Simulation summary

At the optB88-vdW level, a neutral carbon vacancy (V<sub>C</sub>) in Ta<sub>2</sub>CN (P-3m1) (32-atom cell, from the pure elements) (remark: doubtful: it includes the strain energy of another functional's geometry) shows a defect formation energy of 1.7 eV.
At the DFT (PBEsol) level, a neutral zirconium vacancy (V<sub>Zr</sub>) in Zr<sub>6</sub>NO (P-31c) (32-atom cell, from the pure elements) shows a defect formation energy of 3.4 eV.